Within r²SCAN+U, SrCo(SeO4)2 (R-3) is found to have a fully spin-polarised energy range at the top of the valence band of 0.32 eV and an opposite-spin conduction band edge above the CBM of 0.08 eV.
Within r²SCAN+rVV10, AcCeS6U (P-31c, No. 163) is found to have a fully spin-polarised energy range at the top of the valence band of 0.50 eV and an opposite-spin conduction band edge above the CBM of 0.01 eV.
Within r²SCAN+rVV10, RbCeP2S6 (P21/c) is found to have a fully spin-polarised energy range at the top of the valence band of 1.10 eV and an opposite-spin conduction band edge above the CBM of 0.80 eV.
Within r²SCAN+rVV10, Cu(C3H4O3N)2·2H2O (P-1, No. 2) is found to have a fully spin-polarised energy range at the top of the valence band of 0.22 eV and an opposite-spin conduction band edge above the CBM of 1.14 eV.
Within r²SCAN+U, LiMn2F6 (C2) is found to have a fully spin-polarised energy range at the top of the valence band of 2.80 eV and an opposite-spin conduction band edge above the CBM of 2.19 eV.
Within r²SCAN+U, CrF6K3 (Fm-3m, No. 225) is found to have a fully spin-polarised energy range at the top of the valence band of 2.43 eV and an opposite-spin conduction band edge above the CBM of 0.69 eV.
Within r²SCAN+U, Fe11MgO18 (P1, No. 1) is found to have a fully spin-polarised energy range at the top of the valence band of 0.13 eV and an opposite-spin conduction band edge above the CBM of 2.07 eV.
Within r²SCAN+U, F6LiMgV (P42nm, No. 102) is found to have a fully spin-polarised energy range at the top of the valence band of 3.13 eV and an opposite-spin conduction band edge above the CBM of 1.26 eV.
Li2Mo2NpO10 (P-1, No. 2) was studied in r²SCAN+U, where its fully spin-polarised energy range at the top of the valence band equals 0.31 eV and its opposite-spin conduction band edge above the CBM equals 0.41 eV.
AgCaCu2F8 (I-4, No. 82) was studied in r²SCAN+U, where its fully spin-polarised energy range at the top of the valence band equals 0.10 eV and its opposite-spin conduction band edge above the CBM equals 1.78 eV.
FeMn2O24P6Ti3 (R3, No. 146) was studied in r²SCAN+U, where its fully spin-polarised energy range at the top of the valence band equals 1.70 eV and its opposite-spin conduction band edge above the CBM equals 0.01 eV.
Within r²SCAN+U, Br6NpRbSr (P-31c, No. 163) is found to have a fully spin-polarised energy range at the top of the valence band of 1.54 eV and an opposite-spin conduction band edge above the CBM of 0.85 eV.
Within r²SCAN+rVV10, Tl4Ce3YS8 (R-3m) is found to have a fully spin-polarised energy range at the top of the valence band of 1.04 eV and an opposite-spin conduction band edge above the CBM of 0.26 eV.
Within r²SCAN+U, CoMg30O32Sr (P4/mmm, No. 123) is found to have a fully spin-polarised energy range at the top of the valence band of 0.33 eV and an opposite-spin conduction band edge above the CBM of 0.82 eV.
Np(SeO3)2 (P21/c) was studied in r²SCAN+U, where its fully spin-polarised energy range at the top of the valence band equals 0.37 eV and its opposite-spin conduction band edge above the CBM equals 0.93 eV.
C12H32CuF2N4O4 (P-1, No. 2) was studied in r²SCAN+rVV10, where its fully spin-polarised energy range at the top of the valence band equals 1.33 eV and its opposite-spin conduction band edge above the CBM equals 2.49 eV.